DFT results

Q: What does r2SCAN+rVV10 give for monoclinic C$_8$H$_8$BrNOTe [C2/c, #15]?
A: The V$_{zz}$(O) is 15.2 ×10²¹ V/m², the (V$_{xx}$ − V$_{yy}$)/V$_{zz}$ at the O site is 0.79, the absolute value of the nuclear quadrupole coupling constant of oxygen is 9.38 MHz, the position of the highest-frequency peak in the oxygen NQR spectrum is 2.57 MHz, the V$_{zz}$(N) is -12.0 ×10²¹ V/m² and the (V$_{xx}$ − V$_{yy}$)/V$_{zz}$ at the N site is 0.09.

Task: estimate the r2SCAN+rVV10 result for Rb2PtCl4F2 [I4/mmm].
Answer: V$_{zz}$(Rb) -1.63 ×10²¹ V/m², (V$_{xx}$ − V$_{yy}$)/V$_{zz}$ at the Rb site 0.00, absolute value of the nuclear quadrupole coupling constant of rubidium 5.26 MHz, position of the highest-frequency peak in the rubidium NQR spectrum 2.63 MHz, V$_{zz}$(Cl) 25.8 ×10²¹ V/m² and (V$_{xx}$ − V$_{yy}$)/V$_{zz}$ at the Cl site 0.07

Q: What does r2SCAN+rVV10 give for trigonal Bi$_2$Se$_3$ [P-3m1, #164]?
A: The V$_{zz}$(Bi) is 0.78 ×10²¹ V/m², the (V$_{xx}$ − V$_{yy}$)/V$_{zz}$ at the Bi site is 0.00, the absolute value of the nuclear quadrupole coupling constant of bismuth is 7.97 MHz and the position of the highest-frequency peak in the bismuth NQR spectrum is 1.33 MHz.

Q: What does r2SCAN+rVV10 give for monoclinic C$_{20}$H$_{14}$Cl$_2$ [P2$_1$/c, #14]?
A: The V$_{zz}$(Cl) is 34.3 ×10²¹ V/m², the (V$_{xx}$ − V$_{yy}$)/V$_{zz}$ at the Cl site is 0.10, the absolute value of the nuclear quadrupole coupling constant of chlorine is 67.7 MHz and the position of the highest-frequency peak in the chlorine NQR spectrum is 33.9 MHz.

Q: What does r²SCAN give for tetragonal Hf$_4$N$_5$ [I4/m, #87]?
A: The V$_{zz}$(Hf) is -13.6 ×10²¹ V/m², the (V$_{xx}$ − V$_{yy}$)/V$_{zz}$ at the Hf site is 0.93, the absolute value of the nuclear quadrupole coupling constant of hafnium is 1112 MHz and the position of the highest-frequency peak in the hafnium NQR spectrum is 216 MHz.

Task: estimate the r²SCAN result for triclinic SrSi$_7$P$_{10}$ [P1, #1].
Answer: V$_{zz}$(Sr) -2.71 ×10²¹ V/m², (V$_{xx}$ − V$_{yy}$)/V$_{zz}$ at the Sr site 0.70, absolute value of the nuclear quadrupole coupling constant of strontium 20.0 MHz and position of the highest-frequency peak in the strontium NQR spectrum 3.19 MHz

Q: What does r²SCAN give for monoclinic Ca$_8$GaSn$_2$ [C2/m, #12]?
A: The V$_{zz}$(Ga) is 3.27 ×10²¹ V/m², the (V$_{xx}$ − V$_{yy}$)/V$_{zz}$ at the Ga site is 0.50, the absolute value of the nuclear quadrupole coupling constant of gallium is 13.5 MHz, the position of the highest-frequency peak in the gallium NQR spectrum is 7.04 MHz, the V$_{zz}$(Sn) is 5.32 ×10²¹ V/m² and the (V$_{xx}$ − V$_{yy}$)/V$_{zz}$ at the Sn site is 0.86.

Task: estimate the r²SCAN result for tetragonal RhCu$_2$Au [P4/mmm, #123].
Answer: V$_{zz}$(Rh) -3.73 ×10²¹ V/m², (V$_{xx}$ − V$_{yy}$)/V$_{zz}$ at the Rh site 0.00, V$_{zz}$(Cu) -0.19 ×10²¹ V/m², (V$_{xx}$ − V$_{yy}$)/V$_{zz}$ at the Cu site 0.00, absolute value of the nuclear quadrupole coupling constant of copper 1.00 MHz and position of the highest-frequency peak in the copper NQR spectrum 0.502 MHz

Task: estimate the r²SCAN result for tetragonal BaPd$_4$Al$_8$ [I4/mmm, #139].
Answer: V$_{zz}$(Ba) 5.96 ×10²¹ V/m², (V$_{xx}$ − V$_{yy}$)/V$_{zz}$ at the Ba site 0.00, absolute value of the nuclear quadrupole coupling constant of barium 34.0 MHz, position of the highest-frequency peak in the barium NQR spectrum 17.0 MHz, V$_{zz}$(Pd) -5.06 ×10²¹ V/m² and (V$_{xx}$ − V$_{yy}$)/V$_{zz}$ at the Pd site 0.14

Q: What does r2SCAN+rVV10 give for trigonal CsSrAsCl$_6$ [P312, #149]?
A: The V$_{zz}$(Cs) is -3.84 ×10²¹ V/m², the (V$_{xx}$ − V$_{yy}$)/V$_{zz}$ at the Cs site is 0.00, the absolute value of the nuclear quadrupole coupling constant of cesium is 0.319 MHz, the position of the highest-frequency peak in the cesium NQR spectrum is 0.068 MHz, the V$_{zz}$(Sr) is 3.48 ×10²¹ V/m² and the (V$_{xx}$ − V$_{yy}$)/V$_{zz}$ at the Sr site is 0.00.

Task: estimate the r2SCAN+U result for tetragonal Ti$_4$O$_5$ [I4/m, #87].
Answer: V$_{zz}$(Ti) -4.85 ×10²¹ V/m², (V$_{xx}$ − V$_{yy}$)/V$_{zz}$ at the Ti site 0.70, absolute value of the nuclear quadrupole coupling constant of titanium 29.0 MHz and position of the highest-frequency peak in the titanium NQR spectrum 5.89 MHz

Task: estimate the r2SCAN+U result for Na2TlCeBr6 [R3].
Answer: V$_{zz}$(Tl) 4.43 ×10²¹ V/m² and (V$_{xx}$ − V$_{yy}$)/V$_{zz}$ at the Tl site 0.00

Q: What does r²SCAN give for hexagonal Hf$_6$PdSb$_2$ [P-62m, #189]?
A: The V$_{zz}$(Pd) is 13.6 ×10²¹ V/m², the (V$_{xx}$ − V$_{yy}$)/V$_{zz}$ at the Pd site is 0.00, the absolute value of the nuclear quadrupole coupling constant of palladium is 217 MHz, the position of the highest-frequency peak in the palladium NQR spectrum is 65.0 MHz, the V$_{zz}$(Sb) is -0.73 ×10²¹ V/m² and the (V$_{xx}$ − V$_{yy}$)/V$_{zz}$ at the Sb site is 0.00.

Q: What does r2SCAN+rVV10 give for Nb3SeI6Cl [P3m1]?
A: The V$_{zz}$(Nb) is -6.95 ×10²¹ V/m², the (V$_{xx}$ − V$_{yy}$)/V$_{zz}$ at the Nb site is 0.02, the absolute value of the nuclear quadrupole coupling constant of niobium is 53.7 MHz, the position of the highest-frequency peak in the niobium NQR spectrum is 8.96 MHz, the V$_{zz}$(Se) is -3.01 ×10²¹ V/m² and the (V$_{xx}$ − V$_{yy}$)/V$_{zz}$ at the Se site is 0.00.

Task: estimate the r²SCAN result for PtS-type PtO.
Answer: V$_{zz}$(O) 1.39 ×10²¹ V/m², (V$_{xx}$ − V$_{yy}$)/V$_{zz}$ at the O site 0.00, absolute value of the nuclear quadrupole coupling constant of oxygen 0.859 MHz and position of the highest-frequency peak in the oxygen NQR spectrum 0.258 MHz

Task: estimate the r²SCAN result for orthorhombic FeGaAl [Pmmm, #47].
Answer: V$_{zz}$(Al) 6.30 ×10²¹ V/m², (V$_{xx}$ − V$_{yy}$)/V$_{zz}$ at the Al site 0.27, absolute value of the nuclear quadrupole coupling constant of aluminum 22.3 MHz and position of the highest-frequency peak in the aluminum NQR spectrum 6.61 MHz